DFT results

Within PBE, a neutral N interstitial defect in gray antimony (Sb) (under -2% of biaxial strain in the (0001) plane, 32-atom cell) is found to have an electronic density of states near the Fermi level (within about 0.4 eV) of 0.302 states/eV per atom. Within rSCAN, a neutral missing Ru atom in RuTiO$_4$ (space group P$\bar{4}$2$_1$m) (24-atom cell) is found to have an electronic density of states near the Fermi level (within about 0.4 eV) of 0.500 states/eV per atom. Within PBEsol, a neutral missing Te atom (5-fold site) in LuTe$_2$ (space group P4/nmm) (24-atom cell) (remark: doubtful) is found to have an electronic density of states near the Fermi level (within about 0.4 eV) of 0.313 states/eV per atom. Within r2SCAN, Nb2CuAl (space group Pmmm) (under +1% of biaxial strain in the (001) plane ({100} on the underlying tetragonal axes)) is found to have an electronic density of states near the Fermi level (within about 0.4 eV) of 0.596 states/eV per atom. Nb$_2$TiN$_3$ (space group Cmcm) was studied in PBEsol, where its electronic density of states near the Fermi level (within about 0.4 eV) equals 0.371 states/eV per atom, its VRH shear modulus G equals 191.1 GPa, its VRH Young's modulus equals 479.4 GPa, its Poisson's ratio (Voigt–Reuss–Hill average) equals 0.254, its longitudinal sound speed in the polycrystalline material equals 8.751 km s⁻¹ and its transverse wave speed c$_T$ in a polycrystalline solid equals 5.024 km s⁻¹. Within PBEsol, a neutral missing Ti atom in delta-TiH$_2$ (48-atom cell) is found to have an electronic density of states near the Fermi level (within about 0.4 eV) of 0.406 states/eV per atom. NiPdCo (space group P3m1) was studied in PBEsol, where its electronic density of states near the Fermi level (within about 0.4 eV) equals 1.182 states/eV per atom, its near-E$_F$ spin polarization equals -66.63 % and its max. atomic spin moment m$_s$ equals 1.864 Bohr magnetons. Within SCAN, AgCd$_7$ (space group Fm$\bar{3}$m) is found to have an electronic density of states near the Fermi level (within about 0.4 eV) of 0.351 states/eV per atom.